Simulation summary

* gaseous IrCl(CO), name: carbonylchloroiridium: ωB97X-D3(BJ) zero-point vibrational energy (ZPVE) 0.251 eV, lowest harmonic vibrational frequency 51 1/cm, harmonic wavenumber of the highest-frequency mode 2159 1/cm
* gaseous IrHF, name: fluorohydridoiridium: ωB97X-D3(BJ) (remark: a ground state's spin is unsure) zero-point vibrational energy (ZPVE) 0.221 eV
* gaseous SnF2⁺, doublet, cation of: tin difluoride: ωB97X-D3(BJ) zero-point vibrational energy (ZPVE) 0.091 eV
* gaseous In(EtCp)Me⁺, singlet, cation of: (ethylcyclopentadienyl)(methyl)indium: ωB97X-D3(BJ) zero-point vibrational energy (ZPVE) 4.832 eV
* gaseous WHCl3⁺, doublet, cation of: trichlorohydridotungsten: ωB97X-D3(BJ) zero-point vibrational energy (ZPVE) 0.306 eV, lowest harmonic vibrational frequency 65 1/cm, harmonic wavenumber of the highest-frequency mode 2177 1/cm
* gaseous Al(PH3), name: (phosphine)aluminium: ωB97X-D3(BJ) zero-point vibrational energy (ZPVE) 0.697 eV, lowest harmonic vibrational frequency 211 1/cm, harmonic wavenumber of the highest-frequency mode 2491 1/cm
* gaseous Ni(CO)(PMe3), name: carbonyl(trimethylphosphine)nickel: ωB97X-D3(BJ) zero-point vibrational energy (ZPVE) 3.345 eV
* gaseous HfCp(NMe2)2⁻, singlet, anion of: (cyclopentadienyl)bis(dimethylamido)hafnium: ωB97X-D3(BJ) (remark: more diffuse functions might bind the anion more; the ion is at best metastable) zero-point vibrational energy (ZPVE) 6.650 eV